Within DFT-r2SCAN, a hydrogen interstitial defect neighboring magnesium on the hafnium site in ferroelectric orthorhombic hafnium oxide (charge -1, C1 symmetry, atom: the defect's H, with 1 O and 1 Hf as neighbours) is found to have a bond angle O-H-Hf of 68 degrees, a distance H···O (to the nearest acceptor that the O-H faces) of 2.08 Å, a distance O···O (to the nearest acceptor that the O-H faces) of 2.64 Å and an angle O-H···O (to the nearest acceptor that the O-H faces) of 115 degrees.
Within r2SCAN+rVV10, an O atom (in C2H6ClO3Si; bonded to O and C; accepting an H bond from O) of the adsorbed product of the step O-SiMe2Cl* + O3 → O-SiMeCl(OOOMe)* (earlier: SiMe2Cl2 binds at O-H and loses Cl as HCl) on α-cristobalite SiO2 (101) with silanol number αOH = 4.9 nm⁻² (single silanols) (0.61 nm⁻² coverage) (remark: the product may have lower forms) is found to have a bond length O-O of 1.42 Å, a bond length O-C of 1.43 Å, a hydrogen-bond length from H to its acceptor (accepted from O) of 1.76 Å and a height above the adsorbate-free surface's top heavy atom of 1.5 Å.